Computed values

GeTaF7 in P2_1, #4 | r²SCAN+rVV10 | energy of exfoliation: 24.1 meV/Å² | E_exfol/atom: 64 meV atom⁻¹ | E_exf (unrelaxed layer): 34.8 meV/Å²
barium aluminum borate difluoride in P-62c, #190, O on the F site (O_F) | HSE06 | charge-state transition level (0/+) referenced to the VBM: 1.80 eV | charge-state transition level (0/+) under the CBM: 6.50 eV | charge-state transition level (-/0) referenced to the VBM: 2.89 eV | charge-state transition level (-/0) under the CBM: 5.41 eV
AlZnPSe in R3m, #160, substitutional Li impurity at the Zn site (Li_Zn), in the growth environment that most promotes this defect | r²SCAN with HSE06 band edges (remark: further charges may be stable) | formation energy with the Fermi level at midgap: 0.49 eV
WAcTmO6 in P312, #149, O monovacancy (V_O) | r²SCAN with HSE06 band edges (remark: further charges may be stable) | FWHM at 300 K of the luminescence from hole capture by a centre of charge +1: 0.72 eV
2H-tungsten disulphide in P6_3/mmc, #194, substitutional Ge impurity at the W site (Ge_W) | HSE06 (remark: further charges may be stable) | charge-state transition level (-/0) referenced to the VBM: 0.32 eV | charge-state transition level (-/0) under the CBM: 1.26 eV | charge-state transition level (2-/-) referenced to the VBM: 0.98 eV | charge-state transition level (2-/-) under the CBM: 0.61 eV
Zn3Ni2La4 in P2/m, #10, (100) surface plane, outermost layer half a layer of Zn, subsurface La | r2SCAN | azimuthally averaged tensile surface stress: 0.4 N/m
IGZO in R3m, #160, Cr interstitial (Cr_i) | r²SCAN with HSE06 band edges (remark: further charges may be stable) | unpaired-spin count for q = +3: 3
Pd3Rb2Se4 in Fddd, #70, H interstitial (H_i), in the growth environment that most promotes this defect | r²SCAN+rVV10 with HSE06 band edges | formation energy with the Fermi level at midgap: 1.82 eV